r2SCAN on HSE06 geometries predicts that iron incorporated on the gallium sublattice complexed with lithium incorporated on the gallium sublattice in β-gallium sesquioxide (C2/m) (charge -1, spin 2, on the Ga site with 4 O at a mean 1.84 Å and the Ga site with 6 O at a mean 2.00 Å, about C1 symmetry, nucleus: Fe with 6 O at 1.70 to 2.12 Å, part of the defect and with the most spin) (remark: transition-metal guests' couplings missed their lab check; the orbital term is left out, and may be large) has an isotropic ⁵⁷Fe hyperfine coupling constant A_iso of -15.2 MHz and an iron-57 axial hyperfine constant (A∥ − A_iso)/2 of -4.43 MHz. r2SCAN on HSE06 geometries gives Fe on Si's site in zinc-blende SiGe (F-43m) (an ordered alloy, charge -2, spin 2, about Td symmetry, nucleus: Fe with 4 Ge at 2.43 Å, part of the defect and with the most spin) (remark: transition-metal guests' couplings missed their lab check; the orbital term is left out, and may be large) an isotropic ⁵⁷Fe hyperfine coupling constant A_iso of -1.31 MHz and an iron-57 axial hyperfine constant (A∥ − A_iso)/2 of 0.00 MHz. PBEsol on HSE06 geometries gives iron incorporated on the zirconium sublattice in monoclinic zirconium(IV) oxide (P21/c) (charge -2, spin 2, about C1 symmetry, nucleus: Fe with 6 O at 2.09 to 2.34 Å, part of the defect and with the most spin) (remark: transition-metal guests' couplings missed their lab check; the orbital term is left out, and may be large) an isotropic ⁵⁷Fe hyperfine coupling constant A_iso of -18.5 MHz and an iron-57 axial hyperfine constant (A∥ − A_iso)/2 of 5.22 MHz.